Calculated properties

hexagonal ordered W0.25Mo0.75S0.5Te1.5 in P-6m2, #187 was studied in PET-MAD-S 1.6 (machine-learned potential) (remark: doubtful: it includes the strain energy of another functional's geometry), where its E_form equals -0.4 eV atom⁻¹. Within PBE+D3, InCuO in Cmme is found to have a mean density of states in a window of roughly ±0.4 eV centred on E_F of 0.175 states/eV per atom. Within revTPSS, rhombohedral ordered In0.75Ga0.25As in R3m, #160 (remark: doubtful: it includes the strain energy of another functional's geometry) is found to have an E_form of -0.2 eV atom⁻¹. tetragonal CSi2 in I-4m2, #119 was studied in DFT-PBEsol, where its Debye temperature from elastic constants equals 702.7 K. hexagonal ordered MnSb0.75As0.25 in P-6m2, #187 was studied in DFT (LDA), where its calculated energy gap equals 0.0 eV. hexagonal WVS4 in P-6m2, #187 (lattice parameters set to WMoS4 values) was studied in DFT-PBEsol, where its calculated energy gap equals 0.0 eV. tetragonal ordered Sc0.75In0.25N in I4/mmm, #139 was studied in DFT (r2SCAN), where its V/N equals 12 Å3/atom. Within PET-OMat-S (machine-learned potential), Cd4N6ICl in C2 (remark: doubtful: it relaxed to a cell whose proportions differ from the given one's by over 8%) is found to have an E_form of 0.4 eV atom⁻¹. Within DFT-PBEsol, monoclinic ordered Hf0.5Ti0.5MoSi4 in Pm, #6 is found to have an E_form of -0.4 eV atom⁻¹. A two-dimensional (2D) nanosheet of ordered GaSe0.5S0.5 was studied in DFT (r2SCAN), where its calculated lowest direct bandgap equals 2.793 eV. Within DFT-PBE, Ga2Al2Sb3As in R3m (remark: without LO-TO splitting) is found to have an ω_max(Γ) of 341 cm⁻¹. A two-dimensional (2D) nanosheet of SnPtS4 was studied in PET-MAD-S 1.6+D3(BJ) (machine-learned potential), where its in-plane ⟨Y_2D⟩ equals 77.42 N/m.